At the DD-PBE0 level, O_i in amorphous InGaZnO₄ generated with a cooling rate of 270 K/ps (site relaxing to a peroxide at q = 0, first O: d(O–Zn) = 1.94, 1.98 Å, second O: d(O–Zn) = 1.93 Å, d(O–In) = 2.15 Å) (remark: a learned potential made the glass; not checked against measurements, and a related check on crystals missed; one site in one model) shows a transition level (0/2-) below Ec of 1.10 eV and a transition level (0/2-) above Ev of 2.24 eV.